{"formula": "ordered Hf0.5Zr0.5O2", "sg": "Pc", "case": "vacant hafnium site (Va(Hf)), μ_tot(q = -1) = 1 μB, μ_tot(q = -2) = 0 μB", "xc": "HISS", "remark": "the host also self-traps holes; from an extrapolated curve; such barriers missed their lab check, and real ones can be far lower", "classical hole capture barrier at charge -2 from the configuration coordinate diagram [eV]": 0.10}
{"formula": "anatase (TiO2)", "case": "aluminum on the titanium site (Al(Ti)), μ_tot(q = 0) = 1 μB, μ_tot(q = -1) = 0 μB", "xc": "HSE", "remark": "the same atoms are lower as another defect; such barriers missed their lab check, and real ones can be far lower", "classical thermal barrier for electron capture from the 1D configuration-coordinate model, starting charge state 0 [eV]": 0.30}
{"formula": "beta-Ga2O3", "sg": "C2/m", "case": "S on O's site next to a vacancy of O, on the O site with 3 Ga neighbours at a mean 1.91 Å and the O site with 3 Ga neighbours at a mean 1.91 Å, net spin 0 μB at charge +2 and 1 μB at charge +1, in a metastable form at charge +2", "xc": "DD-r²SCAN", "remark": "one charge is never the lowest (negative U); one vibration describes it poorly; the host also self-traps holes; such barriers missed their lab check, and real ones can be far lower", "classical hole capture barrier at charge +1 from the configuration coordinate diagram [eV]": 1.67}
{"formula": "BN", "sg": "F-43m", "case": "titanium on the boron site (Ti(B)), μ_tot(q = 0) = 1 μB, μ_tot(q = -1) = 2 μB", "xc": "HISS", "remark": "such barriers missed their lab check, and real ones can be far lower", "classical thermal barrier for electron capture from the 1D configuration-coordinate model, starting charge state 0 [eV]": 0.06, "Marcus barrier for conduction-band electron capture by the 0 charge state [eV]": 0.06}
{"formula": "cubic Y2O3", "sg": "Ia-3", "case": "Co on Y's site, on the Y site with 6 O neighbours at a mean 2.28 Å, net spin 4 μB at charge 0 and 3 μB at charge -1", "xc": "DD-r²SCAN", "remark": "a real capture probably passes through an excited state; the host also self-traps holes; such barriers missed their lab check, and real ones can be far lower", "classical hole capture barrier at charge -1 from the configuration coordinate diagram [eV]": 0.51, "nonradiative hole capture barrier in the Marcus approximation, charge state -1 before capture [eV]": 0.39}
{"formula": "monoclinic ZrO2", "sg": "P2_1/c", "case": "arsenic on the oxygen site (As(O)), oxygen site having 3 zirconium neighbours, mean distance 2.09 Å, excess of spin-up over spin-down worth 1 μB at charge +6 and 0 μB at charge +5, charge +6 relaxed to a metastable form", "xc": "HISS", "remark": "it has rearranged away from the named sites; one charge is never the lowest (negative U); an unsure charge correction; the host also self-traps holes; such barriers missed their lab check, and real ones can be far lower", "classical hole capture barrier at charge +5 from the configuration coordinate diagram [eV]": 0.15, "nonradiative hole capture barrier in the Marcus approximation, charge state +5 before capture [eV]": 0.15}
{"formula": "m-HfO2", "case": "niobium-hydrogen pair (Nb(Hf)–H(i)), net magnetization 1 μB (q = -1), 2 μB (q = -2), metastable geometry for q = -1", "xc": "r²SCAN", "remark": "the pair isn't bound at some charges; such barriers missed their lab check, and real ones can be far lower", "classical thermal barrier for electron capture from the 1D configuration-coordinate model, starting charge state -1 [eV]": 0.02, "Marcus barrier for conduction-band electron capture by the -1 charge state [eV]": 0.02}
{"formula": "α-quartz SiO2", "sg": "P3221", "case": "N on O's site next to interstitial Li, net spin 1 μB at charge -1 and 0 μB at charge -2, in a metastable form at charge -2", "xc": "DD-r²SCAN", "remark": "one charge is never the lowest (negative U); the pair isn't bound at some charges; such barriers missed their lab check, and real ones can be far lower", "classical thermal barrier for electron capture from the 1D configuration-coordinate model, starting charge state -1 [eV]": 0.21, "Marcus barrier for conduction-band electron capture by the -1 charge state [eV]": 0.12}
{"formula": "Ge", "case": "boron-nitrogen pair (B(Ge)–N(Ge)), μ_tot(q = 0) = 0 μB, μ_tot(q = -1) = 1 μB", "xc": "DD-r²SCAN", "remark": "the pair isn't bound at some charges; from an extrapolated curve; such barriers missed their lab check, and real ones can be far lower", "classical hole capture barrier at charge -1 from the configuration coordinate diagram [eV]": 0.39}
{"formula": "cubic In2O3", "case": "ruthenium on the indium site (Ru(In)), In site with O coordination number 6 and average bond distance 2.18 Å, supercell moment 2 μB for charge +1, 1 μB for charge 0", "xc": "r²SCAN", "remark": "a real capture probably passes through an excited state; one charge would lose its carrier to a band; the host also self-traps holes; from an extrapolated curve; such barriers missed their lab check, and real ones can be far lower", "classical hole capture barrier at charge 0 from the configuration coordinate diagram [eV]": 0.86, "nonradiative hole capture barrier in the Marcus approximation, charge state 0 before capture [eV]": 0.91}
{"formula": "C", "sg": "Fd-3m", "case": "Ir on C's site, net spin 1 μB at charge 0 and 0 μB at charge -1", "xc": "r²SCAN", "remark": "from an extrapolated curve; such barriers missed their lab check, and real ones can be far lower", "classical thermal barrier for electron capture from the 1D configuration-coordinate model, starting charge state 0 [eV]": 0.09}
{"formula": "MgO", "sg": "Fm-3m", "case": "Nb on Mg's site, net spin 1 μB at charge +2 and 2 μB at charge +1", "xc": "HSE", "remark": "the carrier changes its orbital on the way; from an extrapolated curve; such barriers missed their lab check, and real ones can be far lower", "classical thermal barrier for electron capture from the 1D configuration-coordinate model, starting charge state +2 [eV]": 0.52, "classical hole capture barrier at charge +1 from the configuration coordinate diagram [eV]": 1.09}
{"formula": "α-Al2O3", "case": "interstitial tungsten (W(i)), μ_tot(q = -1) = 1 μB, μ_tot(q = -2) = 0 μB", "xc": "HSE", "remark": "one charge is never the lowest (negative U); such barriers missed their lab check, and real ones can be far lower", "classical thermal barrier for electron capture from the 1D configuration-coordinate model, starting charge state -1 [eV]": 0.01, "Marcus barrier for conduction-band electron capture by the -1 charge state [eV]": 0.01}
{"formula": "4H-SiC", "sg": "P63mc", "case": "B on Si's site next to Mg on Si's site, on the quasi-cubic site of Si and the quasi-cubic site of Si, net spin 1 μB at charge -2 and 0 μB at charge -3, in a metastable form at charge -3", "xc": "HISS", "remark": "the pair isn't bound at some charges; such barriers missed their lab check, and real ones can be far lower", "classical thermal barrier for electron capture from the 1D configuration-coordinate model, starting charge state -2 [eV]": 0.25, "Marcus barrier for conduction-band electron capture by the -2 charge state [eV]": 0.26, "nonradiative hole capture barrier in the Marcus approximation, charge state -3 before capture [eV]": 1.98}
{"formula": "ZnTe", "case": "tin on the zinc site (Sn(Zn)), μ_tot(q = +2) = 0 μB, μ_tot(q = +1) = 1 μB", "xc": "HISS", "remark": "from an extrapolated curve; such barriers missed their lab check, and real ones can be far lower", "classical thermal barrier for electron capture from the 1D configuration-coordinate model, starting charge state +2 [eV]": 1.26}
{"formula": "GaN", "case": "magnesium-vacancy pair (Mg(Ga)–Va(N)), μ_tot(q = +1) = 1 μB, μ_tot(q = 0) = 0 μB", "xc": "HISS", "remark": "one charge is never the lowest (negative U); from an extrapolated curve; such barriers missed their lab check, and real ones can be far lower", "classical hole capture barrier at charge 0 from the configuration coordinate diagram [eV]": 0.02}